1. B- and P-doped silica glass with B:P:Si = 3:2:14 (simulated as Si28B6P4O75), reaction B-O + NH3 → B-NH2 + H-O of one molecule with one B-O bond, attack on B with 3 O ligands, at one bond of length 1.38 Å selected for a low TS, leaving O attached to 1 B and 1 P at 140° relative to the bond: transition-state theory on r2SCAN+rVV10 (remark: not checked against measurements; the glass is a bond-switching model; other bonds change too; no tunnelling or back reaction) log10 of the prefactor in s⁻¹ (including the zero-point term, 25 °C) 13.1, log10 of the rate constant in s⁻¹ (once the molecule is beside the bond, 400 °C) 5.5, log10 of the rate per bond in s⁻¹ (in equilibrium with the gas at 1 bar, 400 °C) 3.2, log10 of the prefactor in s⁻¹ (including the zero-point term, 400 °C) 13.0, log10 of the rate constant in s⁻¹ (once the molecule is beside the bond, 900 °C) 8.6, log10 of the rate per bond in s⁻¹ (in equilibrium with the gas at 1 bar, 900 °C) 3.8
2. Lu-substituted AlN in the layered hexagonal phase, kept flat, with Lu at 50% cation-site occupancy, σ = 0, single SQS configuration, Al24Lu24N48: HSE06 on r2SCAN+rVV10 geometries (remark: this method missed its lab check) calculated band gap (counting any defect levels) 2.17 eV
3. zinc indium gallium oxide (ZnInGaO4) (space group #160), Be replacing In (Be(In)), 1×10²⁰ cm⁻³ of off-center beryllium in the -1 charge state, ordered host model, no scattering by free electrons or holes, mean over crystal directions: PBEsol (partly with r2SCAN force constants) + T-matrix and Boltzmann transport (remark: the same calculation in r2SCAN missed its lab check on dopants that give free carriers; the defect's scattering is probably a little low; the real, disordered material conducts heat much less well) lattice thermal conductivity at 200 K 30.3 W/(m K), lattice thermal conductivity at 400 K 13.9 W/(m K), lattice thermal conductivity at 600 K 9.03 W/(m K)
4. intermetallic RuAl (space group #221), under [211] uniaxial tensile stress: r2SCAN (remark: run without spin, though a magnetic state lies lower at the highest stress; past the first instability in r2SCAN) transverse strain (perpendicular to the load and to [01-1], at 15% tensile strain) -2.2 %, transverse strain (perpendicular to the load and to [01-1], at 17.5% tensile strain) -2.4 %, transverse strain (perpendicular to the load and to [01-1], at 20% tensile strain) -2.6 %, transverse strain (perpendicular to the load and to [01-1], at 22.5% tensile strain) -2.7 %, transverse strain (perpendicular to the load and to [01-1], at 25% tensile strain) -2.7 %, transverse strain (perpendicular to the load and to [01-1], at 27.5% tensile strain) -2.6 %
5. magnesium oxide (MgO), P replacing O (P(O)), spin magnetic moments of 1 and 2 μB in charge states +2 and +1, respectively: HISS (remark: one charge is never the lowest (negative U); this method missed its lab check) transition level above valence band (+2/+1) 2.35 eV, transition level below conduction band (+2/+1) 5.46 eV
6. thermal atomic layer deposition of Mo on Mo(110) using MoO2Br2, O2 and H2, pulsed in that order, doses: 10 Pa for 2 s then 100 Pa for 10 s then 100 Pa for 10 s, with 5 s purges: a mean-field microkinetic model on RPBE//rev-vdW-DF2 (worse than guessing on published processes) (remark: this model missed its lab check; saturation is unsure, as dense layers rebuild the surface; no growth of Mo, with solid Mo4O11 favoured; that may be false, as this functional puts deposition too far uphill) net Mo growth per cycle (100 °C) 0.00 atoms/nm², net Mo growth per cycle (200 °C) 0.00 atoms/nm², net Mo growth per cycle (300 °C) 0.00 atoms/nm²
7. the reaction W(C6H6)2(g) + 2/3 Si3H8(g) → WSi2(s) + 2 C6H6(g) + 8/3 H2(g): ωB97M(2) with measured sublimation enthalpies and rev-vdW-DF2's formation energy of the solid (remark: the same calculation in ωB97M-V missed its lab check) reaction enthalpy at 298 K -3.25 eV
8. amorphous form of ZrF4, reaction ZrCl3* + F* → Zr vacancy + ZrFCl3(g) at a top Zr atom (originally bonded to 6 F), 1.39 nm² surface cell: RPBE//r2SCAN+rVV10 (remark: not checked against measurements; a state may be metastable; one site of one small amorphous model) desorption energy of the etch product -0.09 eV
9. elementary step hfac* + H2O* → H(hfac)* + OH* over Ir(211), Hhfac: hexafluoroacetylacetone (enol), hfac: hexafluoroacetylacetonate: r2SCAN+rVV10//rev-vdW-DF2 (remark: not checked against measurements) reaction energy (each species adsorbed separately) -0.43 eV
10. distorted cubic TaN(100) without adsorbates, C atom (bonded to H and 2 C, and to Ta of the surface; C-C 1.40 to 1.43 Å, C-surface Ta 2.74 Å) of intact adsorbed aniline, at a coverage of 0.65/nm²: RPBE ΔSCF on r2SCAN+rVV10 geometries (remark: its lab check passed, but had no case like this; the thin slab distorts; the surface is metastable, as it has a lower form; the slab is probably too thin, so it may be 0.4 eV off) core-level C 1s binding energy (from the Fermi level, calibrated to one measured line) 284.55 eV
11. polar orthorhombic Hf0.5Zr0.5O2 (Pca2₁) with N on 3.12% of anion sites, charge-compensated by vacancies on 1.56% of O sites, (001) film, +2% epitaxial strain, one Hf16Zr16O61N2 SQS supercell: r2SCAN+rVV10 effective coordination number of N 3.8, mean bond length of N 2.143 Å
12. K + Ta system (two neutral atoms in free space), lowest-energy electronic state found: scalar-relativistic r2SCAN energy of the next electron configuration found above the lowest (2.6 Å apart) 0.26 eV, energy of the next electron configuration found above the lowest (2.8 Å apart) 0.27 eV
13. gaseous PEt2⁺, singlet, cation of: diethylphosphorus: ωB97X-D3(BJ) Hirshfeld charge on the P atom 0.41 e, least positive Hirshfeld charge on one ethyl ligand 0.17 e, most positive Hirshfeld charge on one ethyl ligand 0.42 e
14. clean W(110), reaction EtI → C2H5* + I* (EtI = iodoethane), 10 Pa gas pressure, 1.13 nm² cell: transition-state theory on optB88-vdW//r2SCAN+rVV10 (remark: r2SCAN+rVV10 missed its lab check on sticking probabilities; with estimated vibrations) log10 of the net rate per site in s⁻¹, ignoring competing reactions (150 °C) 4.3, log10 of the net rate per site in s⁻¹, ignoring competing reactions (250 °C) 4.3, log10 of the net rate per site in s⁻¹, ignoring competing reactions (350 °C) 4.2, log10 of the net rate per site in s⁻¹, ignoring competing reactions (450 °C) 4.2
15. amorphous In-Ga-Zn oxide (In:Ga:Zn = 4:1:1), hydroxyl's O at interstitial H (charge +1): r2SCAN ΔSCF (remark: a learned potential made the glass; without the cell's charged background, about 0.2 eV higher per unit of positive charge; some sites aren't minima in HSE06; some sites include a lasting rearrangement of the glass) core-level O 1s binding-energy shift (relative to its element's mean in the defect-free film, mean over 16 sites) 1.52 eV, core-level O 1s binding-energy shift (relative to its element's mean in the defect-free film, lowest of 16 sites) 0.90 eV, core-level O 1s binding-energy shift (relative to its element's mean in the defect-free film, highest of 16 sites) 2.37 eV, core-level O 1s binding-energy shift (relative to its element's mean in the defect-free film, mean over the 3 sites where it's bonded to 2 In) 1.14 eV, core-level O 1s binding-energy shift (relative to its element's mean in the defect-free film, mean over the 5 sites where it's bonded to 2 In and 1 Zn) 1.54 eV, core-level O 1s binding-energy shift (relative to its element's mean in the defect-free film, mean over the 5 sites where it's bonded to 3 In) 1.71 eV
16. gaseous Mo(NtBu)(NMe2)2⁻, doublet, anion of: (tert-butylimido)bis(dimethylamido)molybdenum: r2SCAN-D4//ωB97X-D3(BJ) electronic energy of the quartet relative to the doublet 0.26 eV
17. substrate-free Hf0.5Zr0.5O2 film with a thickness of 6 cation layers, cut parallel to the (001) plane of the polar Pca21 crystal, polar axis c, Hf and Zr in alternate planes, at -3% biaxial strain, with 1 × (OH⁻ added on the positive face and H⁺ added on the negative face) per 25 Å² cell: r2SCAN+rVV10 (remark: not checked against measurements) effective coordination number in cation layer 1 (counted from the polarization's positive face) 5.6, effective coordination number in cation layer 2 (counted from the polarization's positive face) 6.7, effective coordination number in cation layer 3 (counted from the polarization's positive face) 6.8, effective coordination number in cation layer 4 (counted from the polarization's positive face) 6.8, effective coordination number in cation layer 5 (counted from the polarization's positive face) 6.6, effective coordination number in cation layer 6 (counted from the polarization's positive face) 5.8
18. process that consumes MoI4(g) and 3 SiH3N(CH3)2(g) to deposit MoSi2(s) and evolve SiI4(g), 3 CH3NCH2(g) and 6 H2(g): r2SCAN+rVV10//rev-vdW-DF2 (remark: this method missed its lab check, putting depositions too far uphill) electronic reaction energy 1.66 eV, reaction free energy with each gas at 1 bar (200 °C) -2.25 eV, reaction free energy with each gas at 1 bar (300 °C) -2.92 eV, reaction free energy with each gas at 1 bar (400 °C) -3.60 eV
19. *Ta(CH3)3Cl2 → *Ta(CH3)2Cl2 + *CH3 on the Al-terminated (110) facet of Al3Ta: harmonic transition-state theory on RPBE//rev-vdW-DF2 (remark: an adsorbed state has a lower form, perhaps behind a barrier; DFT didn't follow the whole path; the reactant is unbound in this method, so this means little) log10 of the forward rate constant in s⁻¹ (200 °C) 1.2, log10 of the forward rate constant in s⁻¹ (300 °C) 2.8, log10 of the forward rate constant in s⁻¹ (400 °C) 3.9
20. gaseous MoOCl(NEt2), name: chloro(diethylamido)oxomolybdenum: ωB97M-V//ωB97X-D3(BJ) Mo 4d share of the extra electron's orbital in the relaxed anion 72 %, Mo 5s share of the extra electron's orbital in the relaxed anion 22 %, root-mean-square radius of the extra electron's orbital in the relaxed anion 1.6 Å
21. OH-terminated amorphous Ta2O5 (4.7 OH nm⁻²), reaction [C2H3O2]* + MoO2Cl2 → Cl* + [C2H3O2]MoO2Cl* at a full inhibitor layer of acetic acid (bound by AcOH + OH* → C2H3O2* + H2O; 3.9 per nm²), 1.27 nm² supercell: ωB97M-V//r2SCAN+rVV10 (remark: not checked against measurements; in the adsorbed product the ligand only bridges to the surface; one patch of a glass that a learned potential made; the reference layer relaxed to a lower form; the slab has a lower form) reaction energy (from the separated reactants to the adsorbed products) -1.02 eV
22. inward Si diffusion step at the NiAl(110) surface terminated by Al and Ni, 1.4 Si atoms/nm², from its most stable site on the surface to that 2.15 to 4.3 Å deep: r2SCAN+rVV10 + harmonic transition-state theory on rescaled rev-vdW-DF2 geometries and vibrations (remark: not checked against measurements) log10 of the rate constant in s⁻¹ (200 °C) -35.2, log10 of the rate constant in s⁻¹ (300 °C) -26.9, log10 of the rate constant in s⁻¹ (400 °C) -21.1
23. Si-substituted Pca2₁ HfO2, 6.25% of cation sites, (001) thin film, in-plane biaxial strain 0%, one Hf30Si2O64 quasirandom supercell, homogeneous ferroelectric switching with the path passing through the tetragonal polymorph: PBEsol (remark: not checked against measurements; the tetragonal structure is distorted) switching barrier 38.7 meV per formula unit, energy of the reversed state relative to the start, with the dopants left in place 16.1 meV per formula unit, spontaneous polarization (half the charge switched along c) 42.5 μC/cm²
24. amorphous Al2O3 with 7.2 OH per nm², reaction CH3S* + H2 → MeSH + H* at a full inhibitor layer of methanethiol (bound by MeSH + OH* → CH3S* + H2O; 4.5 per nm²), 1.11 nm² cell: rev-vdW-DF2//r2SCAN+rVV10 (remark: r2SCAN+rVV10 missed its lab check on layers' densities and losses; one patch of a glass that a learned potential made; the slab has a lower form) activation barrier (from the adsorbed state) 1.55 eV, transition-state energy (relative to the separated reactants) 1.45 eV, reaction energy (from the separated reactants to the adsorbed products) 0.56 eV, reaction energy (from the separated reactants to the separated products) 1.18 eV, desorption energy of the gaseous product 0.62 eV
25. nitrogen substituting for oxygen in amorphous indium gallium oxide with In:Ga = 1:2, at the oxygen site whose three bonds to gallium measured 1.87, 1.88 and 2.04 Å before defect formation: HSE06 (relaxed in HSE06) (remark: a learned potential made the glass; not checked against measurements, and a related check on crystals missed; one site in one model) reaction energy of filling the O vacancy (negative if favourable) (from ½N2, charge 0 when empty and -1 when filled, Fermi level at the conduction band minimum) -0.82 eV, reaction energy of filling the O vacancy (negative if favourable) (from ½N2, charge +2 when empty and -1 when filled, Fermi level at the conduction band minimum) -0.59 eV
26. α-quartz SiO2 (space group P3221), interstitial Cu, charge +2, spin 1/2, about C1 symmetry, nucleus: Cu with 4 O at 1.89 to 2.26 Å, part of the defect and with the most spin: PBEsol on HSE06 geometries (remark: transition-metal guests' couplings missed their lab check; the orbital term is left out, and may be large) axial ⁶³Cu hyperfine coupling b (A∥ = a + 2b) 217 MHz
27. interstitial H in amorphous In-Ga-Zn-O with an In:Ga:Zn atomic ratio of 2:1:1, sample #3 (171 atoms), Fermi level at the CBM, relative to ½H2: r2SCAN (remark: a learned potential made the glass; not checked against measurements) formation energy at the most stable site (charge +1) -1.49 eV, formation energy at the most stable site (charge -1, counting only the hydride at -1) 1.02 eV
28. amorphous indium gallium zinc oxide with an atomic ratio of In:Ga:Zn = 10:1:1, In atom (neighbours O at 2.01, 2.05, 2.08, 2.26 and 2.34 Å; nearest metal In at 3.27 Å; 2.51 Å from the defect) at an O vacancy (charge +2; the missing O was bonded to 3 In and 1 Zn; nearest metals In at 2.5 Å, In at 2.5 Å, In at 2.6 Å, Zn at 2.7 Å and In at 3.3 Å): LAK ΔSCF on r2SCAN geometries (remark: not checked against measurements; a learned potential made the glass; without the cell's charged background, about 0.2 eV higher per unit of positive charge) core-level In 3d binding-energy shift (relative to its element's mean in the defect-free film) 0.18 eV
29. thermal ALD of Al3Sc on Al/Sc-terminated Al3Sc(111) from Sc(MeCp)3, then AlI3, then H2, doses: 10 Pa for 2 s then 100 Pa for 10 s then 100 Pa for 10 s, with 5 s purges: a mean-field microkinetic model on rev-vdW-DF2 (worse than guessing on published processes) (remark: this model missed its lab check; growth from the precursor alone may be false; the precursor already loosens a ligand as it lands; the model has no sink for the precursor's carbon, so any that stays limits growth; no growth of Al3Sc, with solid C favoured; that may be false, as this functional puts deposition too far uphill; not yet steady) net Al growth per cycle (200 °C) -0.020 atoms/nm², net Sc growth per cycle (200 °C) -0.0068 atoms/nm²
30. C2H2 on O-precovered Ru(0001) (quarter monolayer, hcp hollows, 2×2 periodicity), not dissociated, surface concentration 0.99E14 cm-2: r2SCAN+rVV10 shortest bond from adsorbate C to surface Ru 2.04 Å, largest change in C-C bond length on adsorption 0.187 Å, largest change in C-H bond length on adsorption 0.029 Å
31. amorphous indium gallium zinc oxide with an atomic ratio of In:Ga:Zn = 5:1:3, O atom (bonded to 1 In, 1 Ga and 2 Zn; to 1 Ga and 2 Zn without the defect; 3.39 Å from the defect) at interstitial H (charge -1; as a hydroxyl; nearest metals Zn at 2.5 Å, Zn at 2.6 Å, Zn at 2.6 Å, In at 2.9 Å and In at 2.9 Å): r2SCAN (remark: not checked against measurements; a learned potential made the glass; metals trap two of the electrons, and in HSE06 such forms are almost never as stable as charge +1; includes a lasting rearrangement of the glass; without the cell's charged background, about 0.2 eV higher per unit of positive charge; with the core hole its sign may differ) initial-state O 1s binding-energy shift (relative to its element's mean in the defect-free film) 0.35 eV, initial-state O 1s binding-energy shift (relative to the same atom without the defect) -0.05 eV
32. AlN(0001) with 3/4 ML NH2 and 1/4 ML NH3 on the top-layer Al atoms, reaction MoCl5 → MoCl4(NH)* + Cl* (in which its Mo-Cl bond parts, with what it took from the surface in brackets), 1.00 nm² supercell: r2SCAN+rVV10 (remark: this method missed its lab check on barriers; includes a surface proton's move; other bonds change too; the polar slab has an unscreened field) activation barrier (from the adsorbed state) 1.60 eV